Calculated properties

r2SCAN+rVV10 predicts that the removal of one surface atom as ZrCl4(g) on initially bare monoclinic ZrO2(-111), after replacing 3.0 O per nm² by 2 Cl each (1.33 nm² cell) (remark: not checked against measurements; an upper bound) has a lowest-energy removal cost among the sites examined, any ligands taken off the surface of 6.08 eV.
RPBE//r2SCAN+rVV10 predicts that the removal of one surface atom as SiCl4(g) on Si(110):H with one H on every top-layer Si atom, after uptake of 3.2 HCl per nm² (1.25 nm² surface cell) (remark: not checked against measurements; a rebuilt layer, which a real surface needn't reach; an upper bound) has a lowest-energy removal cost among the sites examined, any ligands taken off the surface of 1.65 eV.
rev-vdW-DF2//r2SCAN+rVV10 predicts that the removal of one surface atom as CuCl2(g) on initially bare Cu(110), after adsorbing 8.4 Cl per nm² (0.72 nm² cell) (remark: not checked against measurements; an upper bound) has a lowest-energy removal cost among the sites examined, any ligands taken off the surface of 3.07 eV.
r2SCAN+rVV10 gives the removal of one surface atom as SiO(g) on Cl-passivated Si0.5Ge0.5(100)-2×1 (1 Cl/dimer atom) at an added O coverage of 13.1 atoms nm⁻² (1.23 nm² surface cell) (remark: not checked against measurements; a rebuilt layer, which a real surface needn't reach; an upper bound; one random arrangement of the alloy) a lowest-energy removal cost among the sites examined, any ligands taken off the surface of 5.05 eV.
HSE06//r2SCAN+rVV10 predicts that the removal of one surface atom as NH3(g) on AlN(10-10), with one OH on each top Al and one H on each top N, after adsorbing 1.1 HCl per nm² (0.93 nm² cell) (remark: not checked against measurements; an upper bound; the starting surface has a lower form) has a lowest-energy removal cost among the sites examined, any ligands taken off the surface of -0.49 eV.
rev-vdW-DF2//r2SCAN+rVV10 predicts that the removal of one surface atom as Al(g) on initially bare Al(100), after adsorbing 12.6 F per nm² (1.27 nm² cell) (remark: not checked against measurements; a rebuilt layer, which a real surface needn't reach; an upper bound) has a lowest-energy removal cost among the sites examined, any ligands taken off the surface of 3.80 eV.
HSE06//r2SCAN+rVV10 gives the removal of one surface atom as HfF4(g) on hydroxylated monoclinic HfO2(001), with 7.6 bridging OH per nm², after adsorbing 7.6 HF per nm² (1.05 nm² cell) (remark: not checked against measurements; a rebuilt layer, which a real surface needn't reach; an upper bound) a lowest-energy removal cost among the sites examined, any ligands taken off the surface of 4.27 eV.
rev-vdW-DF2//r2SCAN+rVV10 gives the removal of one surface atom as AlH3(g) on initially bare RuAl(110), after adsorbing 23.9 H per nm² (1.00 nm² cell) (remark: not checked against measurements; an upper bound; its electronic state is in doubt; r2SCAN+rVV10's magnetism here may be an artefact) a lowest-energy removal cost among the sites examined, any ligands taken off the surface of 5.16 eV.
rev-vdW-DF2//r2SCAN+rVV10 predicts that the removal of one surface atom as Mo(g) on initially unpassivated molybdenum (110) surface with hydrogen adsorbed to an areal density of 14.3 atoms/nm² (0.84 nm² surface cell) (remark: not checked against measurements; an upper bound) has a lowest-energy removal cost among the sites examined, any ligands taken off the surface of 8.37 eV.
HSE06//r2SCAN+rVV10 gives the removal of one surface atom as H2O(g) on HBr/β-Ga2O3(010) (reconstructed, initially bare, HBr coverage 2.9 nm⁻²) (1.37 nm² surface cell) (remark: not checked against measurements; an upper bound) a lowest-energy removal cost among the sites examined, any ligands taken off the surface of 1.92 eV.
r2SCAN+rVV10 gives the removal of one surface atom as GeBr2(g) on initially clean Ge(100)-p(2×2) with buckled dimers after adsorption of 3.1 HBr molecules per nm² (1.28 nm² surface cell) (remark: not checked against measurements; an upper bound) a lowest-energy removal cost among the sites examined, any ligands taken off the surface of 4.21 eV.
HSE06//r2SCAN+rVV10 gives the removal of one surface atom as H2O(g) on initially bare amorphous Al2O3, after adsorbing 9.9 HCl per nm² (1.11 nm² cell) (remark: not checked against measurements; a rebuilt layer, which a real surface needn't reach; an upper bound; one patch of a glass that a learned potential made) a lowest-energy removal cost among the sites examined, any ligands taken off the surface of 0.95 eV.
rev-vdW-DF2//r2SCAN+rVV10 predicts that the removal of one surface atom as SiCl4(g) on structurally rearranged NH2- and NH-functionalized amorphous Si3N4 that has adsorbed 6.9 HCl molecules per square nanometer (1.16 nm² surface cell) (remark: not checked against measurements; a rebuilt layer, which a real surface needn't reach; an upper bound; one patch of a glass that a learned potential made) has a lowest-energy removal cost among the sites examined, any ligands taken off the surface of 3.86 eV.